| Compound | Space group | Theory | Remark | E_mix (ref. Ra2PdO3 and Ba2PdO3, both Immm) [meV/atom] |
|---|---|---|---|---|
| barium radium palladium oxide Ba3RaPd2O6 | C2 | PET-MAD-S 1.6 (machine-learned potential) | doubtful: the cell and its end members may not have kept one structure | -17.40 |
| barium radium palladium oxide BaRaPdO3 | C2/c | PET-MAD-S 1.6 (machine-learned potential) | doubtful: the cell and its end members may not have kept one structure | -25.87 |